{"compound": "Al2CuN4Si", "space_group": "P-6m2", "method": "DFT-PBEsol", "density of states within about 0.2 eV of the Fermi energy [states/eV per atom]": 0.184, "Hill-averaged shear modulus GH [GPa]": 90.06, "isotropic Young's modulus in the Voigt–Reuss–Hill (VRH) scheme [GPa]": 236.5, "elastic constant C11 [GPa]": 363.9, "elastic constant C12 [GPa]": 227.4, "elastic constant C13 [GPa]": 108.4}
{"compound": "Fe2ScTa", "space_group": "Fm-3m", "system": "(110) slab, 4.3 Å thin film", "method": "PET-OMat-S (machine-learned potential)", "surface energy σ [J/m²]": 1.79}
{"compound": "SrCd", "space_group": "Pm-3m", "system": "(110) surface, 16.9 Å film", "method": "DFT-PBEsol", "density of states within about 0.2 eV of the Fermi energy [states/eV per atom]": 0.857}
{"compound": "rutile VO2", "space_group": "P42/mnm", "system": "(100) surface, 6.8 Å film", "method": "PW91", "remark": "doubtful: it includes the strain energy of another functional's geometry", "surface energy σ [J/m²]": 0.67}